First-principles data

## VNbO4 [P-6m2]
optB88-vdW results
density of electronic states g(E) within roughly 0.4 eV on either side of the Fermi level: 0.478 states/eV per atom
spin polarisation of the electronic states near the Fermi level: -5.45 %
maximum local spin moment: 0.626 Bohr magnetons

## ErPt2 [Fd-3m]
r2SCAN results
remark: not the ground state
density of electronic states g(E) within roughly 0.4 eV on either side of the Fermi level: 1.686 states/eV per atom
spin polarisation of the electronic states near the Fermi level: -65.92 %
maximum local spin moment: 2.772 Bohr magnetons

## monoclinic Cd3ZnSSe3 [Pm], neutral selenium vacancy (V_Se) (site 3 of 3), supercell size: 32 atoms
DD-r²SCANH results
calculated max. energy gap near E_F: 2.629 eV
calculated gap between the highest occupied and lowest unoccupied levels: 2.629 eV

## tetragonal Co3Pt2Al [P4/mmm]
BLYP results
density of electronic states g(E) within roughly 0.2 eV on either side of the Fermi level: 1.217 states/eV per atom
spin polarisation of the electronic states near the Fermi level: -61.35 %
maximum local spin moment: 1.837 Bohr magnetons

## tetragonal Ti2IrGe2(100) slab [P4/mnc], 6.4 Å slab
r²SCAN+SOC results
E_vac − E_F: 3.88 eV

## orthorhombic Sr2Cu3O5 [Cmmm], carbon-for-oxygen substitution (C_O) (site 1 of 3), with 10% carbon
r2SCAN results
length of lattice vector a: 3.762 Å
b: 20.80 Å
c: 3.507 Å
mean distance between the dopant and its 2 nearest neighbours: 1.826 Å
volume change per atom: 4.375 %

## HgZn4STe4 [R3m], (11-20) surface, 6.4 Å film
r²SCAN+rVV10 results
calculated energy band gap: 1.91 eV

## tetragonal CoAg3Zn4 [P4/mmm]
PBEsol results
bulk elastic modulus: 125 GPa

## tetragonal Fe4Co4Ni5(100) slab [I4/m], 13.4 Å slab
PET-OMat-S (machine-learned potential) results
E_surf: 2.58 J/m²

## Rb2BaCd2Se3S [Cm]
r2SCAN results
volume per atom: 33.8 Å^3/atom

## CaZrP2O8 [C2/m]
LDA results
remark: doubtful: it includes the strain energy of another functional's geometry
ΔE_f: -3.10 eV atom⁻¹

## Hf3SiC [Cmcm]
r²SCAN+SOC results
density of electronic states g(E) within roughly 0.2 eV on either side of the Fermi level: 0.473 states/eV per atom